- CrRu5Ga4 (P4/mmm, No. 123): r²SCAN net spin moment 0.00 Bohr magnetons per atom
- CsMgI3 (P63/mmc): r²SCAN+rVV10 shifted to the HSE06 gap n(0) 1.93, electronic contribution to the dielectric constant 3.74, n(589 nm) 1.99, Δn (long-wavelength limit) 0.002, birefringence at 589 nm 0.004, constringence 25
- Cs2Mn3Te4 (Ibam): r²SCAN+rVV10 main component Vzz of the EFG tensor at Cs -2.88 ×10²¹ V/m², Cs quadrupolar asymmetry parameter ηQ 0.42, magnitude of CQ(Cs) 0.239 MHz, Cs NQR frequency ν_NQR (highest line) 0.050 MHz, main component Vzz of the EFG tensor at Te -10.3 ×10²¹ V/m², Te quadrupolar asymmetry parameter ηQ 0.27
- Ba2CaSe3 (Fddd, No. 70): r²SCAN+rVV10 splitting of the top two valence bands 0.00 eV
- Ru4ZnAl5 (P4/mmm, No. 123): r²SCAN unscreened Drude plasma energy 5.58 eV, minimum unscreened ħω_p over polarizations 3.93 eV, energy of the lowest plasmon mode 21.92 eV, solar absorptance at zero transmittance 42 %, visible transmittance T_vis at a film thickness of 10 nm 35 %, spectral width of the hyperbolic regime 0.00 eV
- Ra2AcNbO6 (C2/m, No. 12): HSE06 calculated Eg^dir 4.59 eV, calculated energy gap including spin-orbit interaction 4.36 eV, calculated direct band gap with SOC 4.42 eV
- Sc5Mg2Pd2Ag (P4/mbm): r²SCAN R(450 nm) 51 %, R(550 nm) 54 %, R(633 nm) 56 %, R(650 nm) 56 %
- Ti2GaAl (P4/mmm): r²SCAN nearest-neighbour bond length d(Ti–Ga) 2.79 Å, shortest Al–Al bond length 2.80 Å